hydroxylated rutile SnO2(110), 4.7 OH_t and 4.7 OH_b per nm², C atom (in CH4InO; bonded to 3 H and In) of the adsorbed product of the step O-InMe2* + H2O → O-InMe(OH)* + CH4 (earlier: InMe3 binds at O-H and loses Me as CH4), coverage 0.78 per nm²; r²SCAN+rVV10 (remark: the product may have lower forms); bonded C–H distance: 1.09 Å; bonded C–In distance: 2.13 Å; height h above the top non-H atom of the adsorbate-free slab: 2.6 Å